Calculated properties

| Formula | System | experiment | Theory | Calculated band gap [eV] |
|---|---|---|---|---|
| rocksalt NY(001) | slab thickness = 22.1 Å | bulk NY (Fm-3m): band gap = 1.5 eV | r2SCAN meta-GGA | 0.57 |